NbS2Br2 (space group C2/m) was studied in r2SCAN+rVV10, where its magnitude of e²qQ/h at the Br site equals 196 MHz and its highest Br NQR frequency equals 107 MHz.
ordered Cs0.5Rb2Na0.5Bi (space group P-6m2) was studied in r2SCAN+rVV10, where its minimum Cs–Bi interatomic distance equals 3.63 Å, its minimum Na–Bi interatomic distance equals 3.63 Å and its shortest Rb–Rb distance equals 3.74 Å.